{"compound": "Ti4Fe5Al", "space_group": "P4/mmm, no. 123", "method": "HSE", "remark": "doubtful: it includes the strain energy of another functional's geometry", "formation energy [eV per atom]": 0.00}
{"compound": "ordered Sr1.5Ca1.5Sn5", "space_group": "C2, no. 5", "method": "SevenNet-0 (machine-learned potential)", "formation energy [eV per atom]": -0.58}
{"compound": "HfSe5", "space_group": "Cmcm", "method": "HSE06+D3(BJ)", "formation energy [eV per atom]": -0.75}
{"compound": "YSc3Ni4", "space_group": "R-3m", "method": "r²SCAN", "formation energy [eV per atom]": -0.43}
{"compound": "In2TaNbO8", "space_group": "P2", "method": "MS2", "formation energy [eV per atom]": -2.46}
{"compound": "TiNi5", "space_group": "Cmmm, no. 65", "method": "GGA-PBEsol", "formation energy [eV per atom]": -0.32}
{"compound": "Te2Se", "space_group": "R3m, no. 160", "system": "sheet, 1 layer thick", "method": "r2SCAN+D3(BJ)", "formation energy [eV per atom]": 0.15}
{"compound": "Mg3PdAl3Ge2", "space_group": "P-62m, no. 189", "method": "r2SCAN+rVV10", "remark": "doubtful: it includes the strain energy of another functional's geometry", "formation energy [eV per atom]": -0.38}
{"compound": "RuZn4Cd2", "space_group": "I4/mmm, no. 139", "method": "PET-OMat-S (machine-learned potential)", "formation energy [eV per atom]": -0.01}
{"compound": "GaAlSSe2", "space_group": "Cc, no. 9", "method": "rMS-RPBEl", "remark": "doubtful: it includes the strain energy of another functional's geometry", "formation energy [eV per atom]": -0.72}
{"compound": "Cd4Hg3ZnS8", "space_group": "Pm, no. 6", "method": "r2SCAN+D3(BJ)", "formation energy [eV per atom]": -0.65}
{"compound": "Hg2MgO3", "space_group": "Cmc21, no. 36", "method": "MS0", "remark": "doubtful: it includes the strain energy of another functional's geometry", "formation energy [eV per atom]": -1.07}